Computed values

* monoclinic HfO2 (P21/c), F on O's site next to In on Hf's site, in its lowest form at each charge: r²SCAN (remark: not checked against measurements) lowest principal value of the elastic dipole (positive if it expands the crystal) (charge -2, Fermi level at the valence band top) 6.4 eV, middle principal value of the elastic dipole (positive if it expands the crystal) (charge -2, Fermi level at the valence band top) 9.5 eV, highest principal value of the elastic dipole (positive if it expands the crystal) (charge -2, Fermi level at the valence band top) 14.3 eV
* hexagonal gallium mononitride, gallium-site cadmium adjacent to interstitial fluorine (Cd_Ga–F_i), in its lowest form at each charge: r²SCAN (remark: the pair may not be bound; not checked against measurements) lowest principal value of the elastic dipole (positive if it expands the crystal) (charge -2, Fermi level at the valence band top) 18.8 eV, middle principal value of the elastic dipole (positive if it expands the crystal) (charge -2, Fermi level at the valence band top) 20.2 eV, highest principal value of the elastic dipole (positive if it expands the crystal) (charge -2, Fermi level at the valence band top) 23.6 eV